Calculated properties

r²SCAN gives the (001) surface of MnSnSb2O8 in Cmmm (ending in MnO2 over SbO2 and, on the other side, ending in SbO2 over SnO2) a mean specific surface energy of 1.46 J/m^2 and a mean direction-averaged surface stress (tensile positive) of 2.4 N/m. r²SCAN gives a Ga1 Ni1 Zr1(10$\bar{1}$0) slab in P$\bar{6}$2m, no. 189 (Ga1 Ni1 Zr1-terminated, with Ga beneath and, on the other side, Ga-terminated, with Ni beneath) a mean specific surface energy of 2.15 J/m^2 and a mean direction-averaged surface stress (tensile positive) of 1.8 N/m. r²SCAN predicts that the (111) surface of Heusler Ni2ZrIn in Fm-3m (ending in Zr over Ni and, on the other side, ending in Ni over In) has a mean specific surface energy of 1.92 J/m^2 and a mean direction-averaged surface stress (tensile positive) of 2.2 N/m. r²SCAN gives the (101) surface of Au3SnSb2 in I4/mmm (ending in half a plane of Sb over Au) a mean specific surface energy of 0.68 J/m^2 and a mean direction-averaged surface stress (tensile positive) of 0.2 N/m.